DFT results

LiCl2(100) (space group No. 2), t_film = 14.0 Å by PBEsol → EA 4.33 eV
AgCd2AlS4 (space group I-42m), (100) surface, 8.6 Å film by HSE03 → EA 4.64 eV
PtSSe (space group No. 164), freestanding sheet, 4-layer-thick film by r2SCAN+rVV10 → EA 5.26 eV
SrHN(001) (space group No. 63), t_film = 8.1 Å by PBEsol → EA 1.44 eV
Li2CaBr4 (space group C2/m), (110) surface, 16.2 Å film by r2SCAN+D3(BJ) → EA 2.10 eV
PbCdSnS3(11-20) (space group No. 156), t_film = 8.1 Å by HSE06 → EA 3.05 eV
CdClI (space group P21/m), sheet, 3 layers by r2SCAN+D3(BJ) → EA 3.53 eV
Mg2SeI2 (space group No. 166), freestanding sheet, 1 monolayer by HSE12 → EA 3.14 eV
ordered WS1.5Se0.5 (space group No. 11), freestanding sheet, 1 monolayer by vdW-DF-cx (remark: doubtful) → EA 4.00 eV
As2Se3, S_Se (3-fold site) in a sheet, 1 of 27 replaced by LDA → EA 4.72 eV
PbCd2ZnSe4 (space group Cm), (010) surface, 10.6 Å film by HSE06 → EA 3.66 eV
ordered Mg0.5Hg0.25Zn0.25Te(11-20) (space group No. 156), t_film = 11.2 Å by HSEsol → EA 3.73 eV
Pb3SnSe3Te(110) (space group No. 99), t_film = 9.4 Å by r2SCAN → EA 3.71 eV
Li2O(001) (space group No. 136), t_film = 18.4 Å by LDA → EA 2.03 eV
ordered W0.5Mo0.5Se0.5Te1.5, freestanding sheet by TM (remark: doubtful) → EA 3.99 eV
ScTaO4 (space group No. 10), freestanding sheet, 2-layer-thick film by HISS+SOC → EA 3.91 eV